DFT results

Po2 Te3 (space group P3m1, #156) by r2SCAN+rVV10 => bulk modulus 25 GPa
Mg3N2 (space group R-3c) by r2SCAN => bulk modulus 122 GPa